Simulation summary

Task: estimate the DD-RSH-CAM result for a substitutional iridium impurity at the silicon site in zinc-blende Ge₀.₅Si₀.₅ in F4̄3m, cubic.
Answer: ZPL energy for electron capture by the +1 charge state 0.59 eV

Q: What does HSE06 on r2SCAN geometries give for an O atom (bonded to 3 Ga; 2.63 Å from the defect) at an O vacancy holding two H (charge +2; as one H on metal and a hydroxyl; the missing O was bonded to 4 Ga; nearest metals Ga at 1.8 Å, Ga at 2.1 Å, Ga at 2.2 Å, Ga at 2.4 Å and Ga at 3.3 Å) in glassy Ga₂O₃ (remark: such values missed their lab check; a learned potential made the glass)?
A: The ¹⁷O quadrupole coupling constant (C_Q) is 6.32 MHz.

Task: estimate the LC-ωPBE-D3(BJ)/SMD//B3LYP-D4 result for water attack on cluster-modeled SiO₂ (Si(OH)₃-OSi(OH)₃) with Si-O bond rupture in aqueous solution (associative mechanism, in pure water, 4 extra water molecules treated explicitly) (remark: this method missed its lab check).
Answer: effective activation Gibbs energy at 25 °C (maximum rise above the lowest preceding minimum, reactants included) 78.5 kJ mol⁻¹ and log10 of the per-bond transition state theory rate in s⁻¹ at 25 °C in pure H2O -1.0

Task: estimate the detailed balance with unit sticking on r2SCAN+rVV10//rev-vdW-DF2 result for SiCl₂(ads) on Mo₃Si(110) with Si termination (remark: the same calculation in rev-vdW-DF2 missed its lab check on binding energies).
Answer: log10 k_des (s⁻¹) at 200 °C -10.4, log10 k_des (s⁻¹) at 300 °C -5.6 and log10 k_des (s⁻¹) at 400 °C -2.3

Q: What does r2SCAN+rVV10 with HSE06 band edges give for an interstitial aluminum atom in cubic gallium antimonide (remark: a lower state may be missing)?
A: The maximum stable charge state, q_max is 1 e and the q_min (lowest stable charge state) is 0.00 e.

Task: estimate the r2SCAN+rVV10 result for the reaction SiH3CH3(g) + H* → SiH2CH3* + H2(g) (exchange with a surface group; the two bonds swap partners) at a surface Si atom on 2×1-reconstructed silicon (001) surface passivated with hydrogen (2.36 nm² supercell).
Answer: length of the new Si-Si bond in the product 2.35 Å

Task: estimate the r2SCAN+rVV10 result for one He atom in GeS₂ with an amorphous structure (at the TS, bottleneck of one cell, ring = 9 Ge + 9 S, d(bottleneck center–nearest atom) = 2.38 Å in the unperturbed host, guest–host d_min = 2.76 Å for He···S) (remark: a learned potential made the glass).
Answer: harmonic vibrational frequency of the guest's highest mode with the glass atoms frozen 380 cm⁻¹ and 2nd largest harmonic wavenumber of the guest species with the host immobilized 120 cm⁻¹

Task: estimate the HSE06 on r2SCAN geometries result for an O atom (bonded to 1 Ga and 2 Zn; 3.47 Å from the defect) at an O vacancy (charge 0; the missing O was bonded to 1 In, 2 Ga and 1 Zn; nearest metals Zn at 1.7 Å, Ga at 1.8 Å, Ga at 1.9 Å, In at 2.5 Å and Zn at 3.7 Å) in amorphous InGaZnO₄ with a low mass density of 5.24 g cm⁻³ (remark: such values missed their lab check; a learned potential made the glass).
Answer: ¹⁷O quadrupole coupling constant (C_Q) 4.04 MHz

Task: estimate the r2SCAN+rVV10//rev-vdW-DF2 result for the reaction SiHCl3* → SiHCl2* + Cl* on Mo(110) (remark: the same calculation in rev-vdW-DF2 missed its lab check; the path may rise further; it probably has a faster way to split; only an estimate, as no saddle converged; further bonds break past the saddle).
Answer: activation energy (E_a) relative to the adsorbed reactant state 0.17 eV and E_TS relative to the gas-phase reactant -0.57 eV

Q: What does r2SCAN+rVV10 give for the reaction Ti-O + H2 → Ti-H + H-O of one molecule with one Ti-O bond in amorphous TiO2 (at one 1.92 Å bond picked as typical, with the attacked Ti bonded to 6 O, and the leaving O to 3 Ti at angles of 97° and 155° to the bond, at the transition state) (remark: a learned potential made the glass; other bonds change too; reducing the cations instead may be far more favourable; the attacked bond doesn't fully break)?
A: The magnitude of the imaginary frequency with all other glass atoms fixed is 411 cm⁻¹, the leaving-group distance d(Ti–O_lg) at the attacked Ti is 2.92 Å, the separation between the Ti under attack and the incoming molecule's attacking H is 1.71 Å, the distance between the attacking H of the molecule and the transferred H is 1.64 Å and the distance between the leaving O and the transferred H is 0.98 Å.

Q: What does hybrid DFT (HSE06) give for N on O's site in wurtzite ZnO in P63mc (charge 0, spin 1/2, about Cs symmetry, nucleus: O with 4 Zn at 1.97 to 1.99 Å, 3.21 Å from the atom with the most spin, mean of 4 alike) (remark: its structure isn't quite that of the measured centre)?
A: The ¹⁷O Fermi contact term is -2.53 MHz, the anisotropic ¹⁷O hyperfine coupling constant b (A∥ = a + 2b) is -2.58 MHz, the ¹⁷O quadrupole coupling constant is 0.16 MHz, the EFG asymmetry parameter η is 0.44, the integrated spin magnetization in the atom's Voronoi volume is 0.013 electrons and the net p-electron spin within the atom's projector augmented-wave sphere is 0.012 electrons.

Q: What does LDA + Kubo-Greenwood on PBEsol geometries give for antisite mixing between the sublattices of Mo₅Si₃ (pentamolybdenum trisilicide) in I4/mcm, tetragonal (LRO parameter 0.76, ordered = 1, random = 0, no phonons, orientation-averaged) (remark: not checked against measurements; may be somewhat high, as the method gives the perfect crystal a resistivity too)?
A: The residual (zero-temperature) resistivity is 134 micro-ohm cm.

Task: estimate the r2SCAN with HSE06 band edges result for Si on O's site in Cu2O in Pn-3m (in the growth that favours it most, with chemical potentials relative to the elements of -5.92 eV for Si and -1.57 eV for O) (remark: not checked against measurements).
Answer: formation energy at the VBM for charge state +2 7.11 eV, formation energy at the VBM for charge state +1 7.33 eV, formation energy at the VBM for charge state 0 7.96 eV, formation energy at the VBM for charge state -1 9.51 eV, formation energy at the VBM for charge state -2 11.30 eV and E_form (E_F at midgap) 7.96 eV

Task: estimate the rev-vdW-DF2 result for AlCp adsorbed on Al-terminated RuAl(100) (remark: this method missed its lab check).
Answer: formation energy (against AlCp(g)) -0.88 eV and formation energy with Al(s), CH₄(g) and H₂(g) as reference states 5.84 eV

Task: estimate the PBE0-D3(BJ) result for the gas-phase reaction Cu(hfac)(CO) → Cu(hfac) + CO (hfac: hexafluoroacetylacetonato).
Answer: Cu-C internuclear distance to the outgoing ligand in the undissociated reactant 1.775 Å, total WMBO to the leaving ligand 0.72, relaxed force constant of the bond that breaks 263 N/m, atoms-in-molecules (AIM) charge on the leaving ligand in the reactant -0.06 e and vertical bond dissociation energy, electronic energy only 181 kJ mol⁻¹

Task: estimate the optB86b-vdW result for two-layer PtS₂ in parallel orientation (bottom layer AbC, top layer BcA) (site letters run upward through the stack, cations lowercase and anions uppercase) (remark: not checked against measurements).
Answer: interlayer shear mode (SM) frequency for rigid layers 13.9 cm⁻¹ and interlayer breathing frequency ω_LB in the rigid-layer model 30.3 cm⁻¹

Task: estimate the LC-ωPBE-D3(BJ)/SMD//B3LYP-D4 result for the aqueous cleavage of the B-N bond of B(OH)2-NHBH2 (a cluster model of boron nitride) by HF with H3O⁺ (3 additional explicit water molecules, 1 M preassociated etchant, associative pathway) (remark: this method missed its lab check).
Answer: Gibbs free energy of the reactant complex relative to the separated reactants at 25 °C 25.4 kJ mol⁻¹, free energy of TS1 (B–F formation with H transfer) relative to the isolated reactants at 25 °C 64.3 kJ mol⁻¹, G(first intermediate, adduct) − G(separated reactants) at 25 °C 40.3 kJ mol⁻¹, ΔG(separated reactants → adduct Int2) at 25 °C 20.8 kJ mol⁻¹, free energy of the H-transfer transition state TS3 relative to the isolated reactants at 25 °C 51.8 kJ mol⁻¹ and ΔG(INT3, adduct) vs. separated reactants at 25 °C 34.5 kJ mol⁻¹

Task: estimate the r2SCAN+SOC + Boltzmann transport with a constant relaxation time result for rock-salt ScSb in Fm-3m (r2SCAN structure) (remark: the same calculation in r2SCAN missed its lab check on Hall coefficients for a constant mean free path; without dispersion, so weakly bound layers or chains may lie too far apart; the mean Hall coefficient's sign depends on the scattering that is assumed).
Answer: low-field Hall coefficient R_0 at T = 295 K 2.07 ×10⁻¹⁰ m³/C

Q: What does DFT (r2SCAN) give for migration of the hydrogen interstitial in TiC (titanium monocarbide) in Fm3̄m, cubic (rate-limiting transition state for 3D diffusion, H with 4 C and 4 Ti neighbors)?
A: The energy ħω of the lower of the two H modes transverse to the diffusion path (frozen lattice) is 96 meV and the higher H vibrational frequency ħω normal to the jump path in a rigid host lattice is 96 meV.

Q: What does r2SCAN+rVV10 give for the reaction [C2H3O2]* + MoO2Br2 → Br* + [C2H3O2]MoO2Br at a full inhibitor layer of acetic acid (bound by AcOH + OH* → C2H3O2* + H2O; 3.4 per nm²), less one molecule per cell, on OH-terminated amorphous SiO₂ (4.1 OH nm⁻²) (1.45 nm² supercell) (remark: one patch of a glass that a learned potential made; the slab has a lower form)?
A: The Bader atomic charge of the Si atom taking part in the reaction, at the transition state is 3.21 e, the Bader atomic charge of the O atom taking part in the reaction, at the transition state is -1.33 e, the Bader atomic charge of the Mo atom taking part in the reaction, at the transition state is 2.48 e and the Bader atomic charge of the Br atom taking part in the reaction, at the transition state is -0.63 e.

Task: estimate the ωB97M-V/SMD//B3LYP-D4 result for the second intermediate in the aqueous cleavage of the Ge-H bond of GeH(SiH3)(OH)-H (a cluster model of SiGe) by F⁻ (3 further explicit waters, etchant at 1 mol/L, associative path; at this point: with the bond broken and a new group on the center).
Answer: charge of the central Ge in Knizia's intrinsic atomic orbital scheme 1.05 e, leaving H atom charge (IAO) -0.52 e and Ge-F Wiberg bond order (new bond) 0.54

Task: estimate the r2SCAN+rVV10//rev-vdW-DF2 result for an adlayer of atomic N on Si-terminated NbSi2(10-12) (1.53 nm² cell) (remark: not checked against measurements; the surface itself rearranges; at best metastable in rev-vdW-DF2; may be far too high, as forms that rebuild the surface were set aside).
Answer: integral formation energy per adsorbate at 14.3 nm⁻², referred to gaseous N₂ -0.80 eV and integral formation energy per adsorbate at 15.0 nm⁻², referred to gaseous N₂ -0.74 eV

Task: estimate the PBEsol ΔSCF on r2SCAN geometries result for Au on Hf's site in monoclinic HfO2 in P21/c (charge +1, atom: O with 3 Hf at 2.06 to 2.12 Å, 2.8 Å from the defect) (remark: such values missed their lab check).
Answer: O 1s BE shift referenced to the same crystallographic site in the pristine host -0.50 eV and O 1s core-level shift with respect to the site-averaged pristine bulk value -0.26 eV

Task: estimate the PBE0-D3(BJ)//ωB97X-D3(BJ) result for the reaction SnFI₃(g) → SnI₃(g) + F(g) (remark: not checked against measurements).
Answer: bond dissociation energy at 0 K 4.27 eV

Task: estimate the r2SCAN+rVV10//rev-vdW-DF2 result for cyclo[CH(SiI₃)CHCHCHCH] on Si-terminated tetragonal MoSi₂(112) (remark: the same calculation in rev-vdW-DF2 missed its lab check).
Answer: E_ad (negative = bound) -2.24 eV and formation energy (gas-phase reference states: HI, SiH₄, CH₄, H₂) 2.25 eV

Task: estimate the HSE06 on r2SCAN+rVV10 geometries result for wurtzite-type Al₀.₇₅Sc₀.₂₅N with boron substituted on 8.33% of the cation sites ((0001) layer, +1% biaxial strain, one quasi-random Al₃₂Sc₁₂B₄N₄₈ structure, lowest polarization-inversion path found with no constraint on the path, 48 formula units).
Answer: calculated band gap (at the transition state) 3.87 eV

Task: estimate the scalar-relativistic r2SCAN result for a single gas-phase pair of neutral Sc and Ag atoms (different orbitals for different spins, lowest state found).
Answer: excess of α over β electrons at an interatomic distance of 1.3 Å 2, excess of α over β electrons at an interatomic distance of 1.4 Å 2, excess of α over β electrons at an interatomic distance of 1.5 Å 2, excess of α over β electrons at an interatomic distance of 1.6 Å 2, excess of α over β electrons at an interatomic distance of 1.8 Å 2 and excess of α over β electrons at an interatomic distance of 2 Å 2

Q: What does ωB97X-D3(BJ) give for gaseous W(OMe)⁺ (quintet, cation of: methoxotungsten)?
A: The W–O interatomic distance is 1.790 Å.

Q: What does RPBE give for a ruthenium-vacancy complex (Ru_Ti–Vac_Ti) in alpha-titanium (lowest-energy structure on the migration pathway) (remark: a rival form or path lies close; the same calculation in PBEsol missed its lab check)?
A: The Ω_rel is -12.8 Å^3.

Q: What does RPBE on rescaled r2SCAN geometries give for the V_Si–B complex in WSi₂ (tungsten disilicide) in I4/mmm, tetragonal (boron with 5 Si and 5 W in its coordination shell) (remark: not checked against measurements)?
A: The binding energy E_b between the vacancy and the B interstitial (zero-point vibrations omitted, positive if binding is favourable) is 3.08 eV and the vacancy trap binding energy for the boron interstitial (attraction positive, r2SCAN ZPVE included) is 3.14 eV.

Q: What does ωB97M-V/SMD//B3LYP-D4 with no outer waters give for aqueous [SbF(OH)4]²⁻ (distorted square pyramidal, singlet)?
A: The energy of the highest occupied molecular orbital is -8.104 eV, the LUMO energy (may be a diffuse state) is 1.141 eV, the solvation free energy (continuum model) is -891.3 kJ mol⁻¹ and the dipole moment relative to the centre of mass is 2.58 D.

Q: What does ωB97M-V//ωB97X-D3(BJ) give for the reaction TiI₂(g) → TiI(g) + I(g) (remark: not checked against measurements)?
A: The bond dissociation energy at 0 K is 3.52 eV.